crystal; system; functional; remark; Ru 3d5/2 core-level binding energy (CLBE, Fermi-level reference, aligned to one measured peak) [eV]; Ru 3d5/2 BE shift from the substrate signal [eV]
(2×2)-O_hcp/Ru(0001) at θ_O = 0.25; "surface Ru atom (bonded to 9 Ru, and to Cl of the adsorbate; 1.2 Å below the adsorbate-free surface's top heavy atom) beside intact adsorbed SiMe3Cl, adsorbed at an areal density of 0.99/nm²"; PBEsol ΔSCF on r2SCAN+rVV10 geometries; "its lab check passed, but had no case like this; at best metastable, as a reacted form is lower"; 279.66; -0.33